Task: estimate the PET-OMat-S (machine-learned potential) result for Ba1 Cd4 La1 [F-43m].
Answer: bulk modulus 35 GPa

Task: estimate the GGA-PBEsol result for Lu1 Pt1 Rh1 [Imma].
Answer: volume 17.2 Å³/atom